Calculated properties

tetragonal Ti5CuSb2 (110) surface (I4/mcm), terminated by a half-occupied layer of Ti2Sb2 over 2 Ti; r²SCAN; surface relaxation Δz of the outer Ti atoms (relative to the slab center, outward positive): -0.22 Å; surface relaxation Δz of the outer Sb atoms (relative to the slab center, outward positive): 0.07 Å
rhombohedral Sc4Rh2Pd (10-11) surface (R-3m), terminated by Sc over Rh, Sc and Pd; r²SCAN; surface relaxation Δz of the outer Sc atoms (relative to the slab center, outward positive): -0.07 Å
hcp Hf (P63/mmc), (0001) surface, ending in Hf over Hf; r²SCAN; surface relaxation Δz of the outer Hf atoms (relative to the slab center, outward positive): -0.10 Å
ErPS (Pnma), (100) surface, ending in P over ErS; r²SCAN; surface relaxation Δz of the outer P atoms (relative to the slab center, outward positive): -0.05 Å
BiTa3O9 (P21/m), (001) surface, ending in 2 O over Bi; r²SCAN; surface relaxation Δz of the outer O atoms (relative to the slab center, outward positive): 0.13 Å
trigonal La2TeS2 (0001) surface (P-3m1), terminated by S over La; r²SCAN+rVV10; surface relaxation Δz of the outer S atoms (relative to the slab center, outward positive): 0.10 Å
fluorite-type PtAl2 (Fm-3m), (110) surface, ending in PtAl2 over PtAl2; r²SCAN; surface relaxation Δz of the outer Pt atoms (relative to the slab center, outward positive): -0.08 Å; surface relaxation Δz of the outer Al atoms (relative to the slab center, outward positive): -0.10 Å
wurtzite AlP (P63mc), (11-20) surface, ending in AlP over AlP; r²SCAN; surface relaxation Δz of the outer Al atoms (relative to the slab center, outward positive): -0.44 Å; surface relaxation Δz of the outer P atoms (relative to the slab center, outward positive): 0.15 Å
hexagonal La3TiBi5 (10-11) surface (P63/mcm), terminated by a half-occupied layer of TiBi2 over La; r²SCAN+rVV10; surface relaxation Δz of the outer Bi atoms (relative to the slab center, outward positive): -0.02 Å; surface relaxation Δz of the outer Ti atoms (relative to the slab center, outward positive): -0.45 Å
BaPt2 (Fd-3m), (111) surface, ending in half a plane of Pt over Ba; r²SCAN; surface relaxation Δz of the outer Pt atoms (relative to the slab center, outward positive): -0.24 Å
orthorhombic Cr2B (010) surface, terminated by Cr over Cr2B2; r²SCAN; surface relaxation Δz of the outer Cr atoms (relative to the slab center, outward positive): 0.00 Å
rhombohedral LaNi2Si (10-11) surface (R-3m), terminated by a half-occupied layer of Si over Ni; r²SCAN; surface relaxation Δz of the outer Si atoms (relative to the slab center, outward positive): -0.39 Å
trigonal BaBi2O6 (10-10) surface (P-31m), terminated by a half-occupied layer of BaO2 over Bi; r²SCAN; surface relaxation Δz of the outer O atoms (relative to the slab center, outward positive): -0.01 Å; surface relaxation Δz of the outer Ba atoms (relative to the slab center, outward positive): -0.22 Å
orthorhombic KU2Se6 (011) surface (Immm), terminated by a half-occupied layer of K over Se; r²SCAN+rVV10; surface relaxation Δz of the outer K atoms (relative to the slab center, outward positive): -0.64 Å
orthorhombic GdScS3 (121) surface (Pnma), terminated by S over 2 S, S and S; r²SCAN; surface relaxation Δz of the outer S atoms (relative to the slab center, outward positive): 0.06 Å
rhombohedral GdAlO3 (11-20) surface (R-3c), terminated by 2 O over O; r²SCAN; surface relaxation Δz of the outer O atoms (relative to the slab center, outward positive): -0.19 Å
orthorhombic RuSbAs (010) surface (Pmn21), terminated by Sb over Ru; r²SCAN; surface relaxation Δz of the outer Sb atoms (relative to the slab center, outward positive): 0.09 Å
C15 Laves phase CeIr2 (110) surface, terminated by a half-occupied layer of Ir over CeIr; r²SCAN; surface relaxation Δz of the outer Ir atoms (relative to the slab center, outward positive): -0.38 Å
orthorhombic Pr2AuP3 (101) surface (Pnma), terminated by a half-occupied layer of P over P; r²SCAN; surface relaxation Δz of the outer P atoms (relative to the slab center, outward positive): -0.28 Å
cubic Rh2As (100) surface (Fm-3m), terminated by a half-occupied layer of As over 2 Rh; r²SCAN; surface relaxation Δz of the outer As atoms (relative to the slab center, outward positive): -0.31 Å
orthorhombic CuScZrS4 (101) surface (Imma), terminated by a half-occupied layer of Zr over Cu; r²SCAN; surface relaxation Δz of the outer Zr atoms (relative to the slab center, outward positive): -0.44 Å
monoclinic Bi2P4O13 (110) surface (C2/c), terminated by 2 O over Bi2O4; r²SCAN; surface relaxation Δz of the outer O atoms (relative to the slab center, outward positive): 0.09 Å
orthorhombic TiCu2 (001) surface (Cmcm), terminated by TiCu2 over TiCu2; r²SCAN; surface relaxation Δz of the outer Ti atoms (relative to the slab center, outward positive): 0.03 Å; surface relaxation Δz of the outer Cu atoms (relative to the slab center, outward positive): -0.06 Å
monoclinic Y2ScCrS6 (10-1) surface (P21/c), terminated by S over S and S; r²SCAN; surface relaxation Δz of the outer S atoms (relative to the slab center, outward positive): -0.08 Å